Calculations on Ni5IrCu2 in Immm with r²SCAN yield a magnetization M of 0.5 Bohr magnetons per atom. With r2SCAN+U, we obtain for Ba2CuF6 in C2/m a magnetization M of 0.0 Bohr magnetons per atom. With r2SCAN+U, we obtain for Bi6NpO12 in R-3 a magnetization M of 0.1 Bohr magnetons per atom. Calculations on NbMn3Pd12 in P4/mmm with r²SCAN yield a magnetization M of 0.9 Bohr magnetons per atom. With r2SCAN+U, we obtain for Cs2KUCl6 in Fm-3m a magnetization M of 0.3 Bohr magnetons per atom. With r²SCAN, we obtain for TiNbFe2 in P4/mmm a magnetization M of 0.4 Bohr magnetons per atom. Calculations on CuMn2(PO4)3 in P-1 with r2SCAN+U yield a magnetization M of 0.4 Bohr magnetons per atom. With r²SCAN, we obtain for Ti2FeIr in Fm-3m a magnetization M of 0.2 Bohr magnetons per atom. Calculations on FeRhIr2 in C2/m with r²SCAN yield a magnetization M of 0.0 Bohr magnetons per atom. With r2SCAN+U, we obtain for PuVO3 in P21/c a magnetization M of 0.0 Bohr magnetons per atom. Calculations on KFeCr2O7(O2) in P21/m with r2SCAN+U yield a magnetization M of 0.4 Bohr magnetons per atom. Calculations on Pu2OBr8 in Immm with r2SCAN+rVV10 yield a magnetization M of 0.0 Bohr magnetons per atom.